DFT results

With SevenNet-l3i5 (machine-learned potential), we obtain for the point defect V(Ga) (q = 0) (site 3 of 3) in RhCo4Ga5 [#123] (40-atom cell, from the pure elements) a formation energy of 1.98 eV.

With PBEsol0, we obtain for Ag substituting for Pb in PbTi3O7 [P21/m] (1 in 4) (remark: doubtful) a calculated largest energy gap near the Fermi level of 1.726 eV.